Formula  Functional  Remark  0 K thermochemical limit for the reaction [eV]
gas-phase dissociative ionization e⁻ + Nb(vinyl)Cl4 → Nb(vinyl)Cl3⁺ (rearranged) + Cl + 2 e⁻  r2SCAN-D4//ωB97X-D3(BJ)  not checked against measurements  10.46
the gas-phase dissociative electron attachment e⁻ + TaF2(OH) → TaF(OH)⁻ + F  PBE0-D3(BJ)//ωB97X-D3(BJ)  not checked against measurements; a ground state's spin is unsure  5.53
gas-phase ion-pair formation e⁻ + GeH3Ph → GeH3⁻ + Ph⁺ + e⁻  r2SCAN-D4//ωB97X-D3(BJ)  not checked against measurements  10.10
dissociative electron attachment to gas-phase HfH$_4$ yielding H⁻ and HfH$_3$  B2GP-PLYP-D3(BJ)//ωB97X-D3(BJ)  not checked against measurements  2.80